We ran r²SCAN+rVV10 on the reaction ZrCp(NMe2)3 → C11H22N3Zr* + H* (by C-H scission, with the H going to the surface's N; ZrCp(NMe2)3 = (cyclopentadienyl)tris(dimethylamido)zirconium) on bare TiN(100) (1.16 nm² cell) (remark: not checked against measurements) and found that its reaction energy (from the separated reactants to the adsorbed products, with the surface annealed) is -1.41 eV.
When the reaction Ru(dmbd)(CO)3 → Ru(dmbd)(CO)2* + CO (Ru(dmbd)(CO)3 = tricarbonyl(2,3-dimethylbutadiene)ruthenium) on OH-terminated amorphous HfO₂ (6.7 OH nm⁻²) (1.19 nm² surface unit cell) is calculated with optB88-vdW//r²SCAN+rVV10 (remark: not checked against measurements; one patch of a glass that a learned potential made), the reaction energy (from the separated reactants to the separated products, with the surface annealed) is 0.25 eV.